Calculated properties

hexagonal WSi2 (P6222) | DFT (r2SCAN) | theoretical gap between filled and empty levels 0.125 eV